Computed values

GGA-PBEsol run on monoclinic Ga3AlP2As2 (Pm, no. 6) finished: theoretical bandgap energy = 0.92 eV
HISS run on monoclinic potassium tin telluride K2Sn3Te5 (C2/m, no. 12) finished: theoretical bandgap energy = 0.41 eV
r²SCAN run on tetragonal intermetallic TaNbCrFe (P4mm, no. 99), (110) face, d_slab = 4.3 Å finished: theoretical bandgap energy = 0.00 eV
r²SCAN run on orthorhombic Na3Sr2CaSb2Bi (Amm2, no. 38), (010) face, d_slab = 7.0 Å finished: theoretical bandgap energy = 0.55 eV
r²SCAN run on intermetallic Pd8ZnIn2, thin (110)-oriented layer, thickness t ≈ 12 Å (ordered-cell indices), Tl substitution at the outermost In sites finished: theoretical bandgap energy = 0.00 eV
HSE run on monoclinic Ba2GeTe4 (P2_1/m, no. 11) finished: theoretical bandgap energy = 1.23 eV
HSE run on tetragonal intermetallic Ta8Sn (I4/mmm, no. 139), (100) face, d_slab = 19.6 Å finished: theoretical bandgap energy = 0.00 eV
HISS+SOC run on hexagonal InGaSeTe (P6_3mc, no. 186), two-dimensional structure, 3-layer-thick film finished: theoretical bandgap energy = 1.60 eV
rSCAN run on monoclinic SnGeBi2Se5 (Cm, no. 8) finished: theoretical bandgap energy = 0.37 eV
HSE run on rhombohedral intermetallic PtAg3 (R-3m, no. 166), (11-20) face, d_slab = 7.0 Å finished: theoretical bandgap energy = 0.00 eV
r2SCAN0 run on monoclinic CdAl4As2P2S (Pm, no. 6) finished: theoretical bandgap energy = 3.04 eV
HSEsol run on CsKS (P4/nmm), (100) surface, 10.1 Å film finished: theoretical bandgap energy = 2.49 eV
r2SCAN+D3(BJ) run on monoclinic TaSn2SSe5 (Cm, no. 8), two-dimensional structure, 2-layer-thick film finished: theoretical bandgap energy = 0.00 eV
HSE run on Sc3S2 (R-3c), (0001) surface, 8.8 Å film finished: theoretical bandgap energy = 0.00 eV
WC run on tetragonal intermetallic WPd3 (I4/mmm, no. 139), (100) face, d_slab = 3.8 Å finished: theoretical bandgap energy = 0.00 eV
rSCAN run on hexagonal lead cadmium selenide PbCdSe2 (P6_3mc, no. 186), (10-10) face, d_slab = 11.0 Å finished: theoretical bandgap energy = 1.66 eV
r2SCAN+D3(BJ)+SOC run on orthorhombic intermetallic Mg6Ga5Al (Immm, no. 71) finished: theoretical bandgap energy = 0.00 eV
HSE run on orthorhombic hafnium vanadium phosphide HfV2P (Cmcm, no. 63) finished: theoretical bandgap energy = 0.00 eV
GGA-PBEsol run on orthorhombic intermetallic Co2RuNiCu3 (Fmm2, no. 42) finished: theoretical bandgap energy = 0.00 eV
HSE06+D3(BJ) run on monoclinic HfSeTe (P2_1/m, no. 11) finished: theoretical bandgap energy = 0.30 eV
SOGGA run on triclinic NaSO4 (P-1, no. 2) finished: theoretical bandgap energy = 4.29 eV
r2SCAN+SOC run on Be2Hf (P6/mmm), (11-20) surface, 15.1 Å film finished: theoretical bandgap energy = 0.00 eV
GW (G₀W₀@HSE06) run on monoclinic MgAl2Se2S2 (C2, no. 5) finished: theoretical bandgap energy = 4.48 eV
HSE run on tetragonal hafnium iron germanide HfFe4Ge6 (I-42m, no. 121) finished: theoretical bandgap energy = 0.71 eV
GGA-PBEsol run on monoclinic tin germanide SnGe2 (C2/m, no. 12), (001) face, d_slab = 8.2 Å, hydrogen termination finished: theoretical bandgap energy = 0.37 eV
r²SCAN run on orthorhombic cesium calcium bromide CsCaBr3 (Cmcm, no. 63), (110) face, d_slab = 12.4 Å finished: theoretical bandgap energy = 4.82 eV
HSEsol run on monoclinic Hf3Zr3C2P2 (Cm, no. 8) finished: theoretical bandgap energy = 0.00 eV
HISS run on monoclinic intermetallic Mo5Ag (P2/m, no. 10), (100) face, d_slab = 10.7 Å finished: theoretical bandgap energy = 0.00 eV
HSEsol run on CuBi3O6 (P2/m) finished: theoretical bandgap energy = 1.40 eV
GGA-PBEsol run on orthorhombic AgSbSe (Pnma, no. 62) finished: theoretical bandgap energy = 0.00 eV
HSE12 run on tetragonal ordered Mg0.5Hg0.5Se (I-42d, no. 122) finished: theoretical bandgap energy = 1.92 eV
evGW@r2SCAN run on orthorhombic Li9Sb2As (Immm, no. 71) finished: theoretical bandgap energy = 1.58 eV